Q: What does BEEF-vdW on rev-vdW-DF2 geometries give for an ordered monolayer of the phosphonic acid C6H7O3P (R-PO(OH)2 → RPO3H* + H*, R = phenyl, H* on a surface anion) on bare monoclinic HfO2(001) (3.79 molecules per nm², 2 per cell) (remark: this kind of calculation missed its lab check; such changes were mostly too negative; includes a rearrangement of the surface)?
A: The coating-induced work function change Δφ from the vacuum level shift under flat-band conditions is -1.71 eV.

Q: What does rev-vdW-DF2 give for an ordered monolayer of the phosphonic acid C2H7O3P (R-PO(OH)2 → RPO3H* + ½ H2, R = ethyl) on bare Ru(0001) substrate (Γ = 4.54 molecules nm⁻², 2/cell) (remark: this kind of calculation missed its lab check; such changes were mostly too negative)?
A: The coating-induced work function change is -2.75 eV.

Task: estimate the rev-vdW-DF2 result for an ordered monolayer of the thiol C12H23F3S (R-SH → RS* + ½ H2, R = 12,12,12-trifluorododecyl) on bare Cu(111) substrate (Γ = 3.04 molecules nm⁻², 1/cell) (remark: this kind of calculation missed its lab check; without the metal adatoms that real thiolates bind; such changes were mostly too negative).
Answer: coating-induced work function change -0.27 eV

Q: What does rev-vdW-DF2 give for an ordered monolayer of the carboxylic acid C7H6O2 (R-COOH → RCOO* + H*, R = phenyl, H* on a surface anion) on clean (111) facet of Cu$_{2}$O (Γ = 3.23 molecules nm⁻², 1/cell) (remark: this kind of calculation missed its lab check; such changes were mostly too negative; a non-stoichiometric surface may be more stable; protons moved, so the layer isn't quite the equation's product; includes a rearrangement of the surface)?
A: The coating-induced work function change Δφ from the vacuum level shift under flat-band conditions is -1.81 eV.